First-principles data

Task: estimate the r2SCAN ΔSCF on r2SCAN+rVV10 geometries result for a C atom (in C7H6O; bonded to 3 C) of reacted benzaldehyde (turned into C8H9O (with CH3 from the slab, on Si)) on amorphous SiO2 with a surface Si-CH3 density of 4.1 nm⁻² (adsorbate coverage of 0.69 per nm²) (remark: not checked against measurements; one small patch, and a learned potential made the glass; other products may be lower).
Answer: core-level C 1s binding-energy shift (relative to C bonded to 3 C in gaseous benzaldehyde) -1.59 eV, initial-state part of the C 1s shift (relative to C bonded to 3 C in gaseous benzaldehyde) -0.72 eV and final-state (screening) part of the C 1s shift (relative to C bonded to 3 C in gaseous benzaldehyde) -0.87 eV